gaseous Mo(O)H2, name: dihydridooxomolybdenum by binary-encounter-Bethe (BEB) theory on G0W0 levels//ωB97X-D3(BJ) (remark: not checked against measurements) -> Maxwellian electron-impact ionization rate coefficient at Te = 2 eV 2.2e-16 m³/s, Maxwellian electron-impact ionization rate coefficient at Te = 3 eV 1.8e-15 m³/s, Maxwellian electron-impact ionization rate coefficient at Te = 5 eV 1.2e-14 m³/s, Maxwellian electron-impact ionization rate coefficient at Te = 10 eV 5.7e-14 m³/s
gaseous CrOBr3, name: tribromooxochromium by binary-encounter-Bethe (BEB) theory on G0W0 levels//ωB97X-D3(BJ) (remark: not checked against measurements) -> Maxwellian electron-impact ionization rate coefficient at Te = 2 eV 4.3e-16 m³/s, Maxwellian electron-impact ionization rate coefficient at Te = 3 eV 3.8e-15 m³/s, Maxwellian electron-impact ionization rate coefficient at Te = 5 eV 2.5e-14 m³/s, Maxwellian electron-impact ionization rate coefficient at Te = 10 eV 1.3e-13 m³/s
gaseous Ir(EtCp), name: (ethylcyclopentadienyl)iridium by binary-encounter-Bethe (BEB) theory on G0W0 levels//ωB97X-D3(BJ) (remark: not checked against measurements) -> Maxwellian electron-impact ionization rate coefficient at Te = 2 eV 2.7e-15 m³/s, Maxwellian electron-impact ionization rate coefficient at Te = 3 eV 1.3e-14 m³/s, Maxwellian electron-impact ionization rate coefficient at Te = 5 eV 5.8e-14 m³/s, Maxwellian electron-impact ionization rate coefficient at Te = 10 eV 2.3e-13 m³/s
gaseous BH3(PH3), name: trihydrido(phosphine)boron by binary-encounter-Bethe (BEB) theory on G0W0 levels//ωB97X-D3(BJ) (remark: not checked against measurements) -> Maxwellian electron-impact ionization rate coefficient at Te = 2 eV 1.8e-16 m³/s, Maxwellian electron-impact ionization rate coefficient at Te = 3 eV 1.7e-15 m³/s, Maxwellian electron-impact ionization rate coefficient at Te = 5 eV 1.2e-14 m³/s, Maxwellian electron-impact ionization rate coefficient at Te = 10 eV 6.2e-14 m³/s
gaseous BCl2(OPh), name: dichloro(phenoxy)borane by binary-encounter-Bethe (BEB) theory on G0W0 levels//ωB97X-D3(BJ) (remark: not checked against measurements) -> Maxwellian electron-impact ionization rate coefficient at Te = 2 eV 5.2e-16 m³/s, Maxwellian electron-impact ionization rate coefficient at Te = 3 eV 4.3e-15 m³/s, Maxwellian electron-impact ionization rate coefficient at Te = 5 eV 2.9e-14 m³/s, Maxwellian electron-impact ionization rate coefficient at Te = 10 eV 1.6e-13 m³/s
gaseous Zn(Me-amd)2, name: bis(N,N'-dimethylacetamidinato)zinc by binary-encounter-Bethe (BEB) theory on G0W0 levels//ωB97X-D3(BJ) (remark: not checked against measurements) -> Maxwellian electron-impact ionization rate coefficient at Te = 2 eV 1.5e-15 m³/s, Maxwellian electron-impact ionization rate coefficient at Te = 3 eV 9.2e-15 m³/s, Maxwellian electron-impact ionization rate coefficient at Te = 5 eV 5e-14 m³/s, Maxwellian electron-impact ionization rate coefficient at Te = 10 eV 2.4e-13 m³/s
gaseous ZrCpF, name: (cyclopentadienyl)fluorozirconium by binary-encounter-Bethe (BEB) theory on G0W0 levels//ωB97X-D3(BJ) (remark: not checked against measurements) -> Maxwellian electron-impact ionization rate coefficient at Te = 2 eV 1.9e-15 m³/s, Maxwellian electron-impact ionization rate coefficient at Te = 3 eV 8.8e-15 m³/s, Maxwellian electron-impact ionization rate coefficient at Te = 5 eV 3.8e-14 m³/s, Maxwellian electron-impact ionization rate coefficient at Te = 10 eV 1.5e-13 m³/s
gaseous Hf(NMe2)3, name: tris(dimethylamido)hafnium by binary-encounter-Bethe (BEB) theory on G0W0 levels//ωB97X-D3(BJ) (remark: not checked against measurements) -> Maxwellian electron-impact ionization rate coefficient at Te = 2 eV 3e-15 m³/s, Maxwellian electron-impact ionization rate coefficient at Te = 3 eV 1.4e-14 m³/s, Maxwellian electron-impact ionization rate coefficient at Te = 5 eV 6.1e-14 m³/s, Maxwellian electron-impact ionization rate coefficient at Te = 10 eV 2.6e-13 m³/s
gaseous InCl2(dmp), name: dichloro(3-dimethylaminopropyl)indium by binary-encounter-Bethe (BEB) theory on G0W0 levels//ωB97X-D3(BJ) (remark: not checked against measurements) -> Maxwellian electron-impact ionization rate coefficient at Te = 2 eV 6.5e-16 m³/s, Maxwellian electron-impact ionization rate coefficient at Te = 3 eV 5.5e-15 m³/s, Maxwellian electron-impact ionization rate coefficient at Te = 5 eV 3.7e-14 m³/s, Maxwellian electron-impact ionization rate coefficient at Te = 10 eV 1.9e-13 m³/s
gaseous IO2, name: iodine dioxide by binary-encounter-Bethe (BEB) theory on G0W0 levels//ωB97X-D3(BJ) (remark: not checked against measurements) -> Maxwellian electron-impact ionization rate coefficient at Te = 2 eV 1.4e-16 m³/s, Maxwellian electron-impact ionization rate coefficient at Te = 3 eV 1.3e-15 m³/s, Maxwellian electron-impact ionization rate coefficient at Te = 5 eV 9.1e-15 m³/s, Maxwellian electron-impact ionization rate coefficient at Te = 10 eV 5e-14 m³/s
gaseous MnOBr, name: bromooxomanganese by binary-encounter-Bethe (BEB) theory on G0W0 levels//ωB97X-D3(BJ) (remark: not checked against measurements; spin-contaminated) -> Maxwellian electron-impact ionization rate coefficient at Te = 2 eV 2.4e-16 m³/s, Maxwellian electron-impact ionization rate coefficient at Te = 3 eV 2.1e-15 m³/s, Maxwellian electron-impact ionization rate coefficient at Te = 5 eV 1.3e-14 m³/s, Maxwellian electron-impact ionization rate coefficient at Te = 10 eV 6.7e-14 m³/s
gaseous ScF2, name: scandium difluoride by binary-encounter-Bethe (BEB) theory on G0W0 levels//ωB97X-D3(BJ) (remark: not checked against measurements) -> Maxwellian electron-impact ionization rate coefficient at Te = 2 eV 4.7e-16 m³/s, Maxwellian electron-impact ionization rate coefficient at Te = 3 eV 2.3e-15 m³/s, Maxwellian electron-impact ionization rate coefficient at Te = 5 eV 1e-14 m³/s, Maxwellian electron-impact ionization rate coefficient at Te = 10 eV 4.4e-14 m³/s
gaseous WHCl, name: chlorohydridotungsten by binary-encounter-Bethe (BEB) theory on G0W0 levels//ωB97X-D3(BJ) (remark: not checked against measurements) -> Maxwellian electron-impact ionization rate coefficient at Te = 2 eV 6.1e-16 m³/s, Maxwellian electron-impact ionization rate coefficient at Te = 3 eV 4e-15 m³/s, Maxwellian electron-impact ionization rate coefficient at Te = 5 eV 2.1e-14 m³/s, Maxwellian electron-impact ionization rate coefficient at Te = 10 eV 9.2e-14 m³/s
gaseous TaF2, name: tantalum difluoride by binary-encounter-Bethe (BEB) theory on G0W0 levels//ωB97X-D3(BJ) (remark: not checked against measurements; a ground state's spin is unsure) -> Maxwellian electron-impact ionization rate coefficient at Te = 2 eV 4.9e-16 m³/s, Maxwellian electron-impact ionization rate coefficient at Te = 3 eV 2.8e-15 m³/s, Maxwellian electron-impact ionization rate coefficient at Te = 5 eV 1.4e-14 m³/s, Maxwellian electron-impact ionization rate coefficient at Te = 10 eV 5.8e-14 m³/s
gaseous Ir(allyl)(CO)2, name: (allyl)dicarbonyliridium by binary-encounter-Bethe (BEB) theory on G0W0 levels//ωB97X-D3(BJ) (remark: not checked against measurements) -> Maxwellian electron-impact ionization rate coefficient at Te = 2 eV 9.7e-16 m³/s, Maxwellian electron-impact ionization rate coefficient at Te = 3 eV 6.1e-15 m³/s, Maxwellian electron-impact ionization rate coefficient at Te = 5 eV 3.3e-14 m³/s, Maxwellian electron-impact ionization rate coefficient at Te = 10 eV 1.5e-13 m³/s
gaseous B(NHMe)3, name: tris(methylamino)borane by binary-encounter-Bethe (BEB) theory on G0W0 levels//ωB97X-D3(BJ) (remark: not checked against measurements) -> Maxwellian electron-impact ionization rate coefficient at Te = 2 eV 6.7e-16 m³/s, Maxwellian electron-impact ionization rate coefficient at Te = 3 eV 4.5e-15 m³/s, Maxwellian electron-impact ionization rate coefficient at Te = 5 eV 2.7e-14 m³/s, Maxwellian electron-impact ionization rate coefficient at Te = 10 eV 1.3e-13 m³/s
gaseous pyridazine by binary-encounter-Bethe (BEB) theory on G0W0 levels//ωB97X-D3(BJ) (remark: not checked against measurements) -> Maxwellian electron-impact ionization rate coefficient at Te = 2 eV 2.9e-16 m³/s, Maxwellian electron-impact ionization rate coefficient at Te = 3 eV 2.3e-15 m³/s, Maxwellian electron-impact ionization rate coefficient at Te = 5 eV 1.5e-14 m³/s, Maxwellian electron-impact ionization rate coefficient at Te = 10 eV 8.1e-14 m³/s
gaseous NbOF, name: fluorooxoniobium by binary-encounter-Bethe (BEB) theory on G0W0 levels//ωB97X-D3(BJ) (remark: not checked against measurements) -> Maxwellian electron-impact ionization rate coefficient at Te = 2 eV 4.3e-16 m³/s, Maxwellian electron-impact ionization rate coefficient at Te = 3 eV 2.6e-15 m³/s, Maxwellian electron-impact ionization rate coefficient at Te = 5 eV 1.3e-14 m³/s, Maxwellian electron-impact ionization rate coefficient at Te = 10 eV 5.9e-14 m³/s
gaseous AlMe(nPr), name: methyl(propyl)aluminium by binary-encounter-Bethe (BEB) theory on G0W0 levels//ωB97X-D3(BJ) (remark: not checked against measurements) -> Maxwellian electron-impact ionization rate coefficient at Te = 2 eV 8.9e-16 m³/s, Maxwellian electron-impact ionization rate coefficient at Te = 3 eV 5.2e-15 m³/s, Maxwellian electron-impact ionization rate coefficient at Te = 5 eV 2.8e-14 m³/s, Maxwellian electron-impact ionization rate coefficient at Te = 10 eV 1.3e-13 m³/s
gaseous InBr, name: indium monobromide by binary-encounter-Bethe (BEB) theory on G0W0 levels//ωB97X-D3(BJ) (remark: not checked against measurements) -> Maxwellian electron-impact ionization rate coefficient at Te = 2 eV 5.6e-16 m³/s, Maxwellian electron-impact ionization rate coefficient at Te = 3 eV 3.8e-15 m³/s, Maxwellian electron-impact ionization rate coefficient at Te = 5 eV 2e-14 m³/s, Maxwellian electron-impact ionization rate coefficient at Te = 10 eV 8.3e-14 m³/s